* Si(100)-p(2×2) (clean, buckled dimers), surface Si atom (bonded to 3 Si, and to Mo of the adsorbate; 0.3 Å below the adsorbate-free surface's top heavy atom) beside reacted MoOCl4 (split into Cl2MoO (on Si) and 2 × Cl (on Si)), adsorbed at a surface density of 0.85 × 10¹⁴ per cm²: HSE06 ΔSCF on r²SCAN+rVV10 geometries (remark: its lab check passed, but had no case like this; other products may be lower) Si 2p3/2 XPS binding energy referred to the vacuum level of the surface before adsorption and calibrated to a single measured peak 104.50 eV, binding energy offset of the silicon 2p3/2 photoemission peak from the substrate's own peak 0.21 eV
* LuCoGa5 in P4/mmm, r2SCAN structure: r²SCAN + Boltzmann transport with a constant mean free path (remark: not checked against measurements) orbital magnetoresistance with the field perpendicular to the current (three-axis average, field × mean free path = 100 T nm) 1.6 %, orbital magnetoresistance with the field perpendicular to the current (three-axis average, field × mean free path = 1000 T nm) 41 %, longitudinal orbital magnetoresistance Δρ/ρ at Bℓ = 100 T nm, averaged over three axes 0.41 %, longitudinal orbital magnetoresistance Δρ/ρ at Bℓ = 1000 T nm, averaged over three axes 9.2 %
* gas-phase dissociation Hf(MeCp)(NMe2)3⁺ → Hf(NMe2)3 + MeCp⁺: ωB97M-V//ωB97X-D3(BJ) (remark: not checked against measurements; a ground state's spin is unsure) ΔE of dissociation at 0 K 5.71 eV
* O-vacancy defect in a sandwich of Ru(0001), amorphous Al₂O₃ and Ru(0001), in the a-Al₂O₃ dielectric, 9.4 Å from the terminating plane of the electrode at interface 1, first shell of 4 Al, density per area 10.5×10¹³ cm⁻²: HSE06 (remark: one site in one model; run without spin) charge state adopted at the electrode's Fermi energy 2 e, change in the electrode's Bader electron count caused by the defect 0.98, shortest Al-Al distance across the vacancy 2.93 Å
* amorphous Si₃N₄, surface groups: 4.3 NH₂/nm² + 4.3 NH/nm², reaction Ru(tmm)(CO)3 → Ru(tmm)(CO)2* + CO (Ru(tmm)(CO)3 = tricarbonyl(trimethylenemethane)ruthenium) at a full inhibitor layer of butyltrihydroxysilane (bound by Si(nBu)(OH)3 + NH2* → SiC4H11O3* + NH3; 3.4 per nm²), less one molecule per cell,, in-plane cell area 1.16 nm², pressure of the gas 10 Pa: transition-state theory on HSE06-D3(BJ)//r²SCAN+rVV10 (remark: not checked against measurements; its edge-sharing tetrahedra may be unusually reactive; one patch of a glass that a learned potential made; the reference layer relaxed to a lower form; the slab has a lower form; with estimated vibrations) log10 of the forward rate constant from the adsorbed state (s⁻¹) at 250 °C -8.6
* transition state of the gas-phase reaction CoCp2 + Si(OH)(NH2)3 → Co(OSi(NH2)3)Cp + CpH, quartet path; second reactant: a molecular model of a silanol on nitride; surface modeled: silicon nitride: ωB97X-D3(BJ) (remark: another of the model's groups binds in the highest saddle, which may lie too low) magnitude of the imaginary vibrational frequency 1214 1/cm, Co–N distance for the extra bond between the two reactants 2.15 Å, Mayer bond index of the additional Co–N bond joining the two reactants 0.43, Hirshfeld charge of the first reactant fragment 0.01 e, fragment spin population of reactant 1 2.89
* an isolated pair of neutral Na and Cd atoms, lowest electronic state found, relative to the separate atoms: scalar-relativistic PBE0 (remark: not checked against measurements) energy relative to the separated atoms at R = 0.2 Å 9629.7 eV, energy relative to the separated atoms at R = 0.25 Å 5916.6 eV, energy relative to the separated atoms at R = 0.3 Å 3888.6 eV, energy relative to the separated atoms at R = 0.35 Å 2707.3 eV, energy relative to the separated atoms at R = 0.4 Å 1945.9 eV, energy relative to the separated atoms at R = 0.45 Å 1408.6 eV
* F at the asymmetric 61.9° grain boundary (1 -5 5)/(-7 -1 1) (Σ17) in fluorite CoSi2, lowest-energy configuration found, 3.96 solute atoms/nm²: RPBE (remark: not checked against measurements; the solute changed the boundary's structure; a lower structure may exist) mean E_seg per solute atom (vs. most stable site in bulk CoSi₂, negative = bound) -2.92 eV
* CuAu-ordered GaAlAs2 in P-4m2, Ge on Ga's site, an ordered alloy: DD-RSH-CAM (remark: not converged with the cell's size; a lower state may be missing; a charge may not be stable; this method missed its lab check on levels) spectral width of the emission at T = 300 K (h⁺ capture, initial q = 0) 0.26 eV
* wurtzite GaN in P63mc, Mn on Ga's site next to interstitial H, charge 0, C3v symmetry: PBEsol at r²SCAN's lattice length of the defect's H-N bond 1.036 Å
* 2H-molybdenum diselenide in P6₃/mmc, Nb substitutional on Mo (NbMo), Δμ_i = 0 for all elements, relative to the elemental phases: rev-vdW-DF2 with HSE06 band edges (remark: not checked against measurements) defect formation energy E^f for a mid-gap Fermi level -0.97 eV, equilibrium charge state for a mid-gap Fermi level -1 e
* pristine TiN(100) against an amorphous SiO₂ surface carrying 4.1 OH groups per nm², initial uptake of MoOF4 after the inhibitor acetylacetone (enol) (100 Pa; a layer with a one-molecule gap in each cell wherever it stays), precursor partial pressure 10 Pa: transition-state theory on r²SCAN+rVV10 (no better than guessing on published processes) (remark: this method missed its lab check on sticking probabilities; first steps on ideal surfaces, not a film's selectivity; one patch of a glass that a learned potential made; the slab has a lower form; this approach missed its lab check on selectivity; uptake on TiN(100) may be too high) log10 of the uptake rate on TiN(100) over that on SiO₂ at 250 °C 0.0, log10 of the uptake rate on TiN(100) over that on SiO₂ at 400 °C 0.5, log10 of the uptake rate on TiN(100) over that on SiO₂ at 550 °C 1.1
* polar orthorhombic (Pca21) ZrO2 with Sr on 9.38% of the cation sites and compensating vacancies on 4.69% of the O sites, stress-free, one quasi-random Zr29Sr3O61 cell, single domain, axis 1 the long one and 3 along the polarization as counted from fluorite: HSE06 (remark: not checked against measurements; the polar phase is strongly distorted) elastic constant C44 68 GPa, elastic constant C55 51 GPa, elastic constant C66 76 GPa
* methylated a-SiO₂ slab modeling SiOCH, bearing 2.8 Si-CH₃ groups and 1.4 OH groups per nm², reaction PhPO3H2 → C6H6O3P* + H* (by O-H scission, opening one of the surface's Si-O bonds; PhPO3H2 = phenylphosphonic acid), in-plane cell area 1.45 nm², pressure of the gas 10 Pa: transition-state theory on HSE06-D3(BJ)//r²SCAN+rVV10 (remark: r2SCAN+rVV10 missed its lab check on sticking probabilities; a lower path may exist; one patch of a glass that a learned potential made; the product can fall back, so it assumes a further step that takes 1 s; the slab may have a lower form; with estimated vibrations) lg(r_net / s⁻¹) per site, competing pathways excluded, T = 150 °C -9.8, lg(r_net / s⁻¹) per site, competing pathways excluded, T = 250 °C -8.9, lg(r_net / s⁻¹) per site, competing pathways excluded, T = 350 °C -9.9, lg(r_net / s⁻¹) per site, competing pathways excluded, T = 450 °C -10.7
* 1T-HfS₂ (monolayer, free-standing), defect: Na adatom: r²SCAN+rVV10 (remark: a shallow level, mostly set by the cell's size; depends on the cell's size; such values missed their lab check) transition level ε(0/+) measured from the VBM 1.40 eV, transition level ε(0/+) measured down from the CBM 0.22 eV, absolute (+1/0) transition level (vacuum level = 0) -5.31 eV
* aqueous complexation reaction [Sc(H₂O)₇]3+ + NH₂OH = [Sc(NH₂OH)(H₂O)₆]3+ + H₂O, ligand, in any protonation state: hydroxylamine: PBE0-D3(BJ)/SMD//B3LYP-D4 with 12 explicit outer waters (remark: the same calculation in ωB97M-V/SMD missed its lab check; the method's mean absolute error on like measurements is 2.2 log units; a structure keeps a stray imaginary mode) log stability constant (log₁₀ K) at 25 °C 6.7
* [Ag(S₂O₃)₂]³⁻(aq), linear, singlet, ligand bound by 2 S; ligand, in any protonation state: thiosulfate: ωB97M-V/SMD//B3LYP-D4 with 12 explicit outer waters total IAO charge on the outer water molecules -0.63 e
* hydrolytic splitting of the silicon–oxygen bond of SiF₃-OH with water as solvent, associative route in pure H₂O, 3 explicit waters in addition to the reactants: r²SCAN-D4/SMD//B3LYP-D4 (remark: this method missed its lab check) ΔG_TS4 relative to the sum of the isolated reactants (Si-O scission, T = 25 °C) 16.8 kJ/mol, relative free energy of the product complex (PC) at 25 °C, with the sum of the isolated reactants set to zero -2.8 kJ/mol
* SiMe3(NEt2) adsorbed on bare RuO2(110), molecular adsorption, coverage 0.85 nm⁻²: r²SCAN+rVV10 (remark: this method missed its lab check; the slab's magnetism is unchecked; the slab's magnetism is probably much exaggerated; at best metastable, as a reacted form is lower in r2SCAN+rVV10) adsorption energy, defined as E(adsorbate/surface) − E(surface) − E(free adsorbate) -1.62 eV
* 4H-silicon carbide in P6₃mc, Ta substitutional on Si (TaSi), at the k site of Si, total magnetic moment 0 μ_B for q = +1 and 1 μ_B for q = 0: HISS (remark: such barriers missed their lab check, and real ones can be far lower) Marcus activation energy for electron capture by the defect in charge state +1 0.16 eV
* c-boron nitride, O diffusing interstitially, path: the lowest for long-range travel, charge 0: PBEsol (remark: not checked against measurements) minimum eigenvalue of ΔP_ij = P_ij(saddle) − ⟨P_ij(ground state)⟩, averaged over orientations, P being the elastic dipole tensor (positive for expansion) -17.1 eV, middle principal value of the elastic dipole difference between the transition state and the orientational average of the ground state, positive for expansion 8.6 eV, highest principal value of the activation elastic dipole tensor (saddle point minus orientation-averaged ground state, positive for expansion) 17.7 eV
* gas-phase reaction VMe4 → VMe3 + Me: ωB97M(2)//PBE0-D3(BJ) bond dissociation energy at 298 K (as an enthalpy) 232.3 kJ/mol
* amorphous In-Ga-Zn oxide (In:Ga:Zn = 1:1:2), In atom (with a share of the trapped electrons; neighbours O at 2.09, 2.12 and 2.15 Å; nearest metal Zn at 2.65 Å; 2.56 Å from the defect) at interstitial H (charge -1; as a hydroxyl; nearest metals In at 2.5 Å, In at 2.6 Å, Zn at 2.6 Å, Zn at 2.8 Å and In at 2.9 Å): r²SCAN ΔSCF (remark: not checked against measurements; a learned potential made the glass; metals trap two of the electrons, and in HSE06 such forms are almost never as stable as charge +1; without the cell's charged background, about 0.2 eV higher per unit of positive charge) In 3d binding energy relative to the average for indium in the defect-free film -0.47 eV
* gaseous GeF2(NH2), name: amidodifluorogermanium: ωB97M-V//ωB97X-D3(BJ) Ge 4s component of the MO hosting the attached electron after geometry relaxation of the anion 30 %, Ge 4p component of the MO hosting the attached electron after geometry relaxation of the anion 30 %, N 2p component of the MO hosting the attached electron after geometry relaxation of the anion 18 %, F 2p component of the MO hosting the attached electron after geometry relaxation of the anion 15 %, excess-electron orbital RMS radius (optimised anion) 1.8 Å
* HfO₂-on-GaN heterostructure with (0001) substrate orientation, O atom (bonded to 3 Hf at 2.02 to 2.14 Å; 4.0 Å into the amorphous HfO2 from the interface at the Ga face (0001) of GaN) in a stack: r²SCAN ΔSCF on HSE06 geometries (remark: atoms' shifts narrowly missed their lab check; one small model of the interface) O 1s binding energy shift relative to the average inside the amorphous HfO₂ 0.04 eV
* SiH₃I* dissociation to SiH₂I* + H* on Si-terminated PtSi(011) (cell axes ordered b < a < c): rev-vdW-DF2 (remark: this method missed its lab check) E_TS − E_IS, with the adsorbed reactant as initial state 0.38 eV, transition-state energy relative to the gas-phase reactant -0.09 eV
* reaction TiCpCl3(g) + 10 SiHCl3(g) → TiSi2(s) + 7 SiCl4(g) + SiCl2(g) + 5/2 C2H4(g) + H2(g) + 3 HCl(g): RPBE//rev-vdW-DF2 (remark: this method missed its lab check, putting depositions too far uphill) reaction energy (electronic) 4.48 eV, reaction free energy ΔG(T = 200 °C, p_i = 1 bar for each gas) 2.77 eV, reaction free energy ΔG(T = 300 °C, p_i = 1 bar for each gas) 2.40 eV, reaction free energy ΔG(T = 400 °C, p_i = 1 bar for each gas) 2.03 eV
* transition state of the gas-phase reaction Si(CH3)3(N(CH3)2) + Si(OOH)(OSiH3)3 → Si(CH3)3(OOSi(OSiH3)3) + HN(CH3)2, singlet path; second reactant: a molecular model of a hydroperoxide; surface modeled: silica: ωB97X-D3(BJ) length of the Si-N bond being cleaved 1.90 Å, Mayer bond order of the breaking Si–N bond 0.75, length of the H-O bond being cleaved 1.87 Å, Mayer bond order of the breaking H–O bond 0.03, bond-forming Si···O distance 2.42 Å, Si–O Mayer bond order (forming bond) 0.22
* O-precovered Mo(110) (10.7 O per nm²) with adsorbed SiF, in-plane cell area 1.12 nm²: RPBE//rev-vdW-DF2 (remark: the same calculation in rev-vdW-DF2 missed its lab check on clean surfaces; the layer has a lower arrangement that the search missed) formation energy (gas-phase references: HF, SiH₄, H₂) -1.55 eV, change in adsorption energy relative to the clean surface (positive = weaker binding) 0.71 eV
* lone titanium atom on a free-standing one-layer 1T-PtSe₂ membrane with one missing Se atom in the top face, as adsorbed, bottom-side approach: r²SCAN+rVV10 Bader partial charge of titanium 1.36 e, μ_Ti (Hirshfeld) 1.16 μ_B, total spin magnetic moment 4 μ_B, nearest-neighbor Ti–Se distance 2.37 Å, nearest-neighbor Ti–Pt distance 2.90 Å
* gas-phase oxidative addition WCp2 + NH3 → WH(NH2)Cp2: PW6B95-D3(BJ)//ωB97X-D3(BJ) (remark: the same calculation in ωB97M-V missed its lab check on activation energies; strong spin-orbit coupling is left out) ΔH‡ (298 K, singlet path, vs. separated reactants) 22.9 kJ/mol
* reactant complex of the gas-phase protolysis CuCl + (CH3)3CNH2 → Cu((CH3)3CNH) + HCl, spin multiplicity 1: ωB97M-V//ωB97X-D3(BJ) (remark: not checked against measurements) relative enthalpy ΔH at 298 K (isolated reactants taken as zero) -176.4 kJ/mol